First-principles data

Within PBEsol, BeMn2O3 (space group Imm2) (remark: not the ground state) is found to have a lowest zone-centre optic mode frequency (negative when imaginary) of 105.8 1/cm. cubic Mg2Si ([001] axis strained by +2.4%, remaining dimensions unchanged) was studied in LDA, where its lowest zone-centre optic mode frequency (negative when imaginary) equals 253.1 1/cm.